formula & space group & system & functional & calculated band gap [eV] \\
\hline
ordered W0.125Mo0.875N & P-6m2, no. 187 & -2% uniaxial strain along [1-100] & DFT (PBEsol) & 0.00 \\